Computed values

According to r2SCAN+rVV10, Mg2Sc2Cu (space group I4/mmm) (-1.5% uniaxial strain along [100]) has a volume per atom of 20.4 Å³/atom. At the r2SCAN level, CsCl-type CoTi shows a volume per atom of 13.3 Å³/atom.